DFT results

Calculations on an O atom (bonded to 1 In, 1 Ga and 1 Zn at 1.84 to 2.14 Å) in amorphous 10:1:1 indium-gallium-zinc oxide (melt-quench model no. 5, without defects) with r2SCAN with semicore states (remark: such values missed their lab check; a learned potential made the glass; the sign means little, as η is near 1) yield a ¹⁷O quadrupole coupling constant (C_Q) of 3.65 MHz.

With PBE0-D3(BJ) on r2SCAN+rVV10 geometries, we obtain for the reaction Si-N + HCl → Si-Cl + H-N of one molecule with one Si-N bond in amorphous Si2N2O (at one 1.76 Å bond picked as typical, with the attacked Si bonded to 1 O and 3 N, and the leaving N to 3 Si at angles of 134° and 139° to the bond) (remark: the same calculation in r2SCAN+rVV10 missed its lab check on reaction energies; a learned potential made the glass) an energy of the product minus that of the free molecule plus the empty glass of 1.19 eV.